Computed values

- YbCuAs2 (ytterbium copper arsenide) (space group P4/nmm, tetragonal), (1 0 0) surface plane, 3.9-Å-thick slab: DFT-HSE06 work function Φ 4.76 eV
- Ba-Sr-Pt-Ga compound BaSrPt2Ga2 (space group P-3m1, trigonal), (11-20) surface plane, 4.4-Å-thick slab: optB88-vdW work function Φ 2.92 eV
- La6CN2 (space group P-1, triclinic), (1 0 0) surface plane, 10.7-Å-thick slab: DFT-PBEsol work function Φ 2.44 eV
- Mo-Ni compound MoNi3 (space group P63/mmc, hexagonal), (10-10) surface plane, 4.3-Å-thick slab: DFT-PBEsol work function Φ 4.90 eV
- Mg-Rh-In compound MgRhIn2 (space group Cmcm, orthorhombic), (0 0 1) surface plane, 12.6-Å-thick slab: DFT (LDA) work function Φ 3.97 eV
- Mo3MnAl2C2 (molybdenum manganese aluminum carbide) (space group P3m1, trigonal), (11-20) surface plane, 7.4-Å-thick slab: DFT-HSE06 (remark: doubtful) work function Φ 3.92 eV
- Mg-Ce-Ni compound MgCe2Ni2 (space group P4/mbm, tetragonal), (1 0 0) surface plane, 3.7-Å-thick slab: DFT-r2SCAN work function Φ 2.34 eV
- V6W5Mo (space group Immm), (001) surface, 6.4 Å film: DFT-r2SCAN work function Φ 4.91 eV